{"compound": "wz-GaN:Be,Hf with 25% Be and 25% Hf as percentages of all cation sites", "system": "stress-free, one quasi-random Ga24Be12Hf12N48 cell, single domain", "method": "r2SCAN+rVV10", "frozen-ion piezoelectric constant e33 [C m⁻²]": -0.74, "internal-strain contribution to the piezoelectric constant e33 [C m⁻²]": 2.51, "clamped-ion elastic stiffness constant c33 [GPa]": 416}
{"compound": "wurtzite Al0.75Sc0.25N with La on 8.33% of the cation sites", "system": "stress-free, one quasi-random Al32Sc12La4N48 cell, single domain", "method": "r2SCAN+rVV10", "frozen-ion piezoelectric constant e33 [C m⁻²]": -0.56, "internal-strain contribution to the piezoelectric constant e33 [C m⁻²]": 2.82, "clamped-ion elastic stiffness constant c33 [GPa]": 362}
{"compound": "Gd,Ta-codoped polar orthorhombic ZrO2 (Pca2₁) with 6.25% Gd and 6.25% Ta on the cation sites", "system": "stress-free, one quasi-random Zr28Gd2Ta2O64 cell, single domain, axis 1 the long one and 3 along the polarization as counted from fluorite", "method": "r2SCAN+rVV10", "frozen-ion piezoelectric constant e33 [C m⁻²]": 0.66, "internal-strain contribution to the piezoelectric constant e33 [C m⁻²]": -2.42, "clamped-ion elastic stiffness constant c33 [GPa]": 421}
{"compound": "wurtzite GaN with Lu on 8.33% of the cation sites", "system": "(0001) film at -3% biaxial strain, one quasi-random Ga44Lu4N48 cell, single domain", "method": "r2SCAN+rVV10", "frozen-ion piezoelectric constant e33 [C m⁻²]": -0.99, "internal-strain contribution to the piezoelectric constant e33 [C m⁻²]": 1.49, "clamped-ion elastic stiffness constant c33 [GPa]": 481}
{"compound": "wurtzite-phase ZnO", "system": "(0001) film at -3% biaxial strain, single domain", "method": "r2SCAN+rVV10", "frozen-ion piezoelectric constant e33 [C m⁻²]": -0.74, "internal-strain contribution to the piezoelectric constant e33 [C m⁻²]": 1.74, "clamped-ion elastic stiffness constant c33 [GPa]": 369}
{"compound": "Y–Ti co-doped polar o-phase Hf0.5Zr0.5O2 (Pca2_1) with Y on 12.5% and Ti on 6.25% of cation sites, compensated by vacancies on 3.12% of O sites", "system": "stress-free, one quasi-random Hf13Zr13Y4Ti2O62 cell, single domain, axis 1 the long one and 3 along the polarization as counted from fluorite", "method": "r2SCAN+rVV10", "frozen-ion piezoelectric constant e33 [C m⁻²]": 0.46, "internal-strain contribution to the piezoelectric constant e33 [C m⁻²]": -1.14, "clamped-ion elastic stiffness constant c33 [GPa]": 438}
{"compound": "polar orthorhombic (Pca21) HfO2 with Ti on 3.12% of the cation sites", "system": "stress-free, one quasi-random Hf31TiO64 cell, single domain, axis 1 the long one and 3 along the polarization as counted from fluorite", "method": "r2SCAN+rVV10", "frozen-ion piezoelectric constant e33 [C m⁻²]": 0.63, "internal-strain contribution to the piezoelectric constant e33 [C m⁻²]": -2.10, "clamped-ion elastic stiffness constant c33 [GPa]": 455}
{"compound": "polar orthorhombic ZrO2 (space group 29) with cation-site Be at 3.12% and compensating O vacancies on 1.56% of the O sublattice", "system": "(001) film at -2% biaxial strain, one quasi-random Zr31BeO63 cell, single domain, axis 1 the long one and 3 along the polarization as counted from fluorite", "method": "r2SCAN+rVV10", "remark": "functionals disagree widely", "frozen-ion piezoelectric constant e33 [C m⁻²]": 0.67, "internal-strain contribution to the piezoelectric constant e33 [C m⁻²]": -2.62}
{"compound": "polar orthorhombic HfO2 (S.G. 29, Pca21), 3.12% O site vacancies, uncompensated", "system": "(111) film at 0% biaxial strain, Hf32O62 cell, single domain, axis 1 the long one and 3 along the polarization as counted from fluorite", "method": "r2SCAN+rVV10", "frozen-ion piezoelectric constant e33 [C m⁻²]": 0.62, "internal-strain contribution to the piezoelectric constant e33 [C m⁻²]": -2.28, "clamped-ion elastic stiffness constant c33 [GPa]": 438}
{"compound": "wurtzite Al0.75Sc0.25N:Si with 6.25% cation-site substitution and 2.08% of cation sites vacant for charge compensation", "system": "(0001) film at -2% biaxial strain, one quasi-random Al32Sc12Si3N48 cell, single domain", "method": "r2SCAN+rVV10", "frozen-ion piezoelectric constant e33 [C m⁻²]": -0.61, "internal-strain contribution to the piezoelectric constant e33 [C m⁻²]": 2.30, "clamped-ion elastic stiffness constant c33 [GPa]": 431}
{"compound": "polar orthorhombic (Pca21) Hf0.75Zr0.25O2 with uncompensated vacancies on 3.12% of the O sites", "system": "stress-free, one quasi-random Hf24Zr8O62 cell, single domain, axis 1 the long one and 3 along the polarization as counted from fluorite", "method": "r2SCAN+rVV10", "frozen-ion piezoelectric constant e33 [C m⁻²]": 0.63, "internal-strain contribution to the piezoelectric constant e33 [C m⁻²]": -2.43, "clamped-ion elastic stiffness constant c33 [GPa]": 430}
{"compound": "Y-doped wurtzite Al0.67Sc0.33N with Y on 8.33% of cation sites", "system": "(0001) film at +3% biaxial strain, one quasi-random Al28Sc16Y4N48 cell, single domain", "method": "r2SCAN+rVV10", "remark": "functionals disagree widely", "frozen-ion piezoelectric constant e33 [C m⁻²]": -0.24, "internal-strain contribution to the piezoelectric constant e33 [C m⁻²]": 4.02}
{"compound": "wurtzite AlN with Cr on 4.17% of the cation sites", "system": "stress-free, one quasi-random Al46Cr2N48 cell, single domain", "method": "r2SCAN+rVV10", "frozen-ion piezoelectric constant e33 [C m⁻²]": -0.43, "internal-strain contribution to the piezoelectric constant e33 [C m⁻²]": 2.06, "clamped-ion elastic stiffness constant c33 [GPa]": 462}
{"compound": "wurtzite GaN:Be (12.5% of cation sites) with compensating N vacancies (4.17% of N sites)", "system": "stress-free, one quasi-random Ga42Be6N46 cell, single domain", "method": "r2SCAN+rVV10", "frozen-ion piezoelectric constant e33 [C m⁻²]": -0.76, "internal-strain contribution to the piezoelectric constant e33 [C m⁻²]": 1.50, "clamped-ion elastic stiffness constant c33 [GPa]": 442}
{"compound": "polar o-phase of Hf0.5Zr0.5O2 (Pca2₁)", "system": "(101) film at +3% biaxial strain, one quasi-random Hf16Zr16O64 cell, single domain, axis 1 the long one and 3 along the polarization as counted from fluorite", "method": "r2SCAN+rVV10", "remark": "functionals disagree widely", "frozen-ion piezoelectric constant e33 [C m⁻²]": 0.60, "internal-strain contribution to the piezoelectric constant e33 [C m⁻²]": -2.89}
{"compound": "polar orthorhombic Hf0.5Zr0.5O2 (S.G. 29, Pca21), 1.56% O site vacancies, uncompensated", "system": "stress-free, one quasi-random Hf16Zr16O63 cell, single domain, axis 1 the long one and 3 along the polarization as counted from fluorite", "method": "r2SCAN+rVV10", "frozen-ion piezoelectric constant e33 [C m⁻²]": 0.64, "internal-strain contribution to the piezoelectric constant e33 [C m⁻²]": -2.34, "clamped-ion elastic stiffness constant c33 [GPa]": 430}
{"compound": "polar orthorhombic HfO2 (space group 29) with cation-site La at 6.25% and compensating O vacancies on 1.56% of the O sublattice", "system": "stress-free, one quasi-random Hf30La2O63 cell, single domain, axis 1 the long one and 3 along the polarization as counted from fluorite", "method": "r2SCAN+rVV10", "frozen-ion piezoelectric constant e33 [C m⁻²]": 0.58, "internal-strain contribution to the piezoelectric constant e33 [C m⁻²]": -2.04, "clamped-ion elastic stiffness constant c33 [GPa]": 436}
{"compound": "polar o-phase of HfO2 (Pca2₁)", "system": "(101) film at +1% biaxial strain, single domain, axis 1 the long one and 3 along the polarization as counted from fluorite", "method": "r2SCAN+rVV10", "frozen-ion piezoelectric constant e33 [C m⁻²]": 0.62, "internal-strain contribution to the piezoelectric constant e33 [C m⁻²]": -1.97, "clamped-ion elastic stiffness constant c33 [GPa]": 448}
{"compound": "polar orthorhombic ZrO2 (space group 29) with cation-site Y at 12.5% and compensating O vacancies on 3.12% of the O sublattice", "system": "(111) film at 0% biaxial strain, one quasi-random Zr28Y4O62 cell, single domain, axis 1 the long one and 3 along the polarization as counted from fluorite", "method": "r2SCAN+rVV10", "remark": "a more distorted form of the stress-free polar phase is lower", "frozen-ion piezoelectric constant e33 [C m⁻²]": 0.54, "internal-strain contribution to the piezoelectric constant e33 [C m⁻²]": -1.46, "clamped-ion elastic stiffness constant c33 [GPa]": 412}
{"compound": "Al-doped, O-deficient Pca2_1 HfO2 with Al on 6.25% of cation sites and O vacancies on 1.56% (charge-compensating) plus 3.12% (uncompensated) of the O sites", "system": "stress-free, one quasi-random Hf30Al2O61 cell, single domain, axis 1 the long one and 3 along the polarization as counted from fluorite", "method": "r2SCAN+rVV10", "frozen-ion piezoelectric constant e33 [C m⁻²]": 0.54, "internal-strain contribution to the piezoelectric constant e33 [C m⁻²]": -1.69, "clamped-ion elastic stiffness constant c33 [GPa]": 444}
{"compound": "wurtzite AlN with Zn on 2.08% of the cation sites and O on 2.08% of the anion sites", "system": "stress-free, one quasi-random Al47ZnN47O cell, single domain", "method": "r2SCAN+rVV10", "frozen-ion piezoelectric constant e33 [C m⁻²]": -0.44, "internal-strain contribution to the piezoelectric constant e33 [C m⁻²]": 1.94, "clamped-ion elastic stiffness constant c33 [GPa]": 471}
{"compound": "polar orthorhombic ZrO2 (space group 29) with cation-site Ga at 6.25% and compensating O vacancies on 1.56% of the O sublattice", "system": "(001) film at -1% biaxial strain, one quasi-random Zr30Ga2O63 cell, single domain, axis 1 the long one and 3 along the polarization as counted from fluorite", "method": "r2SCAN+rVV10", "frozen-ion piezoelectric constant e33 [C m⁻²]": 0.61, "internal-strain contribution to the piezoelectric constant e33 [C m⁻²]": -1.51, "clamped-ion elastic stiffness constant c33 [GPa]": 442}
{"compound": "Y,Ta-codoped polar orthorhombic HfO2 (Pca2₁) with 3.12% Y and 3.12% Ta on the cation sites", "system": "stress-free, one quasi-random Hf30YTaO64 cell, single domain, axis 1 the long one and 3 along the polarization as counted from fluorite", "method": "r2SCAN+rVV10", "frozen-ion piezoelectric constant e33 [C m⁻²]": 0.62, "internal-strain contribution to the piezoelectric constant e33 [C m⁻²]": -2.05, "clamped-ion elastic stiffness constant c33 [GPa]": 453}
{"compound": "polar orthorhombic ZrO2 (space group 29) with cation-site Sc at 6.25% and compensating O vacancies on 1.56% of the O sublattice", "system": "(111) film at +2% biaxial strain, one quasi-random Zr30Sc2O63 cell, single domain, axis 1 the long one and 3 along the polarization as counted from fluorite", "method": "r2SCAN+rVV10", "frozen-ion piezoelectric constant e33 [C m⁻²]": 0.59, "internal-strain contribution to the piezoelectric constant e33 [C m⁻²]": -1.92, "clamped-ion elastic stiffness constant c33 [GPa]": 409}
{"compound": "wurtzite AlN with B on 4.17% of the cation sites", "system": "(0001) film at -3% biaxial strain, one quasi-random Al46B2N48 cell, single domain", "method": "r2SCAN+rVV10", "frozen-ion piezoelectric constant e33 [C m⁻²]": -0.58, "internal-strain contribution to the piezoelectric constant e33 [C m⁻²]": 1.51, "clamped-ion elastic stiffness constant c33 [GPa]": 552}
{"compound": "wurtzite GaN with 2.08% Mg on the cation sublattice and 2.08% O on the anion sublattice", "system": "stress-free, one quasi-random Ga47MgN47O cell, single domain", "method": "r2SCAN+rVV10", "frozen-ion piezoelectric constant e33 [C m⁻²]": -0.85, "internal-strain contribution to the piezoelectric constant e33 [C m⁻²]": 1.66, "clamped-ion elastic stiffness constant c33 [GPa]": 458}
{"compound": "polar orthorhombic Hf0.5Zr0.5O2 (space group 29) with cation-site Fe at 12.5% and compensating O vacancies on 3.12% of the O sublattice", "system": "stress-free, one quasi-random Hf14Zr14Fe4O62 cell, single domain, axis 1 the long one and 3 along the polarization as counted from fluorite", "method": "r2SCAN+rVV10", "frozen-ion piezoelectric constant e33 [C m⁻²]": 0.50, "internal-strain contribution to the piezoelectric constant e33 [C m⁻²]": -1.87, "clamped-ion elastic stiffness constant c33 [GPa]": 429}
{"compound": "wurtzite AlN with Gd on 16.7% of the cation sites", "system": "(0001) film at 0% biaxial strain, one quasi-random Al40Gd8N48 cell, single domain", "method": "r2SCAN+rVV10", "frozen-ion piezoelectric constant e33 [C m⁻²]": -0.54, "internal-strain contribution to the piezoelectric constant e33 [C m⁻²]": 2.12, "clamped-ion elastic stiffness constant c33 [GPa]": 410}
{"compound": "wz-AlN:Ca,Zr with 8.33% Ca and 8.33% Zr as percentages of all cation sites", "system": "(0001) film at 0% biaxial strain, one quasi-random Al40Ca4Zr4N48 cell, single domain", "method": "r2SCAN+rVV10", "frozen-ion piezoelectric constant e33 [C m⁻²]": -0.48, "internal-strain contribution to the piezoelectric constant e33 [C m⁻²]": 2.22, "clamped-ion elastic stiffness constant c33 [GPa]": 416}
{"compound": "In-doped wurtzite GaN with In on 25% of cation sites", "system": "stress-free, one quasi-random Ga36In12N48 cell, single domain", "method": "r2SCAN+rVV10", "frozen-ion piezoelectric constant e33 [C m⁻²]": -0.85, "internal-strain contribution to the piezoelectric constant e33 [C m⁻²]": 1.80, "clamped-ion elastic stiffness constant c33 [GPa]": 418}
{"compound": "B-doped wurtzite Al0.67Sc0.33N with B on 16.7% of cation sites", "system": "(0001) film at +2% biaxial strain, one quasi-random Al24Sc16B8N48 cell, single domain", "method": "r2SCAN+rVV10", "frozen-ion piezoelectric constant e33 [C m⁻²]": -0.35, "internal-strain contribution to the piezoelectric constant e33 [C m⁻²]": 3.27, "clamped-ion elastic stiffness constant c33 [GPa]": 377}
{"compound": "Al–Y co-doped polar o-phase ZrO2 (Pca2_1) with Al on 3.12% and Y on 3.12% of cation sites, compensated by vacancies on 1.56% of O sites", "system": "stress-free, one quasi-random Zr30AlYO63 cell, single domain, axis 1 the long one and 3 along the polarization as counted from fluorite", "method": "r2SCAN+rVV10", "frozen-ion piezoelectric constant e33 [C m⁻²]": 0.59, "internal-strain contribution to the piezoelectric constant e33 [C m⁻²]": -2.23, "clamped-ion elastic stiffness constant c33 [GPa]": 422}